Simulation summary

Task: estimate the r2SCAN ΔSCF on r2SCAN+rVV10 geometries result for a surface Zr atom (bonded to 6 O and H; 0.9 Å below the adsorbate-free surface's top heavy atom) beside reacted B2H6 (rearranged) on pristine monoclinic ZrO2(-111) (surface concentration Γ = 0.75 nm⁻²) (remark: its lab check passed, but had no case like this; its calibration, in a metal, may not carry over; other products may be lower; less sure for a transition metal in a compound).
Answer: Zr 3d5/2 BE (vs. E_vac of the adsorbate-free surface, one-point calibration to experiment) 186.75 eV